Calculated properties

[DFT (r2SCAN)] tantalum at the sigma-3 (110) CSL twist boundary of body-centred cubic Mo, substitutional at the most open Mo site, one solute per 0.84 nm² (remark: this method missed its lab check): segregation energy from a substitutional site in bulk Mo (negative if bound) = 0.07 eV